{"compound": "cadmium telluride (CdTe)", "system": "substitutional F impurity at the Te site, charge +1, atom: Cd with 1 F at 2.22 Å and 3 Te at 2.82 to 2.89 Å, 2.2 Å from the defect", "method": "HSE06 ΔSCF on r2SCAN geometries", "remark": "such values missed their lab check, which had only other elements", "EB(Cd 3d) − EB(Cd 3d, perfect crystal) [eV]": 0.31}